First-principles data

## NiPd2Co6 (C2/m, monoclinic)
vdW-DF2 results
computed E_gap: 0.00 eV

## Ir2FeTi3 (1 0 1) (P4/mmm, tetragonal), film 14.0 angstroms in thickness
r2SCAN+rVV10 results
computed E_gap: 0.00 eV

## LiCu2TaSe3S (Cm)
GW (G₀W₀@r2SCAN) results
computed E_gap: 2.65 eV

## Ga2BN3 (1 0 0) (Imm2, orthorhombic), film 8.8 angstroms in thickness
r2SCAN+rVV10 results
computed E_gap: 2.25 eV

## InScLa (1 0 0) (P4/nmm, tetragonal), film 9.4 angstroms in thickness
HSE06 results
computed E_gap: 0.00 eV

## AgPtY (0 1 0) (Cmcm, orthorhombic), film 4.8 angstroms in thickness
HSE06 results
computed E_gap: 0.00 eV

## Zr5IrGa2 (I4/mmm)
HSE06 results
computed E_gap: 0.00 eV

## Hg3STe2 (Imm2), (010) surface, 6.7 Å film
r²SCAN results
computed E_gap: 1.05 eV

## CaSr8 (I4/mmm, tetragonal)
HISS results
computed E_gap: 0.00 eV

## Zr6C5 (1 1 0) (C2/m, monoclinic), film 4.7 angstroms in thickness
HSE06 results
computed E_gap: 0.00 eV

## Ag3Au (0 1 0) (C2/m, monoclinic), film 5.7 angstroms in thickness
HSE06 results
computed E_gap: 0.00 eV

## PdBaGe (1 1 0) (P2_13, cubic), film 14.3 angstroms in thickness
r²SCAN results
computed E_gap: 0.00 eV

## Ca2Ag (Pnma)
HSE06 results
computed E_gap: 0.00 eV

## Co2VSi3 (11-20) (R3m, rhombohedral), film 5.6 angstroms in thickness
LDA results
computed E_gap: 0.00 eV

## La2Mg (Cmcm, orthorhombic)
SCAN+rVV10 results
computed E_gap: 0.00 eV

## TaSr2O4 (I4/mmm, tetragonal)
HSE06 results
computed E_gap: 0.00 eV

## Ti3SiC (0 0 1) (Pnma, orthorhombic), film 5.9 angstroms in thickness
r2SCAN+D3(BJ)-ATM results
computed E_gap: 0.00 eV

## Sr2NF (0 0 1) (Fd-3m, cubic), film 10.6 angstroms in thickness
vdW-DF2 results
computed E_gap: 0.56 eV

## Bi2LaSb2 (1 0 0) (Cmcm, orthorhombic), film 9.0 angstroms in thickness
HISS results
computed E_gap: 0.00 eV

## Ru2NaKO6 (C2/c, monoclinic)
HSE06 results
remark: not the ground state
computed E_gap: 2.24 eV

## BiSc3Te2 (0 0 1) (Immm, orthorhombic), film 18.6 angstroms in thickness
r²SCAN results
computed E_gap: 0.00 eV

## NiCoCaGe2 (I-4m2, tetragonal)
MVS results
computed E_gap: 0.00 eV

## Cd3LiCsO4 (0 1 0) (Cm, monoclinic), film 7.5 angstroms in thickness
PBEsol+D3(BJ) results
computed E_gap: 1.20 eV

## Na5H4F (1 0 0) (C2/m, monoclinic), film 9.7 angstroms in thickness
HISS results
computed E_gap: 3.08 eV